amorphous indium gallium oxide with an atomic In:Ga ratio of 1:5, Ga atom (bonded to 4 O; 3.80 Å from the defect) at an O vacancy (charge 0; the missing O was bonded to 3 Ga; nearest metals Ga at 1.5 Å, Ga at 1.6 Å, Ga at 2.3 Å, In at 3.5 Å and Ga at 3.7 Å)
functional: LAK on r2SCAN geometries
remark: such values missed their lab check; a learned potential made the glass
NQCC C_Q for Ga-71: -26.6 MHz

amorphous gallium zinc oxide with an atomic Ga:Zn ratio of 5:1, Ga atom (bonded to 4 O at 1.83 to 1.88 Å), quenched structure 3, no defects
functional: HSE06 on r2SCAN geometries
remark: such values missed their lab check; a learned potential made the glass
NQCC C_Q for Ga-71: 12.1 MHz

amorphous Ga-Zn oxide (Ga:Zn = 2:1), Ga atom (bonded to 4 O at 1.83 to 1.89 Å), defect-free, quenched sample 8
functional: DFT (r2SCAN)
remark: such values missed their lab check; a learned potential made the glass
NQCC C_Q for Ga-71: 19.1 MHz
electric-field-gradient (EFG) asymmetry η: 0.12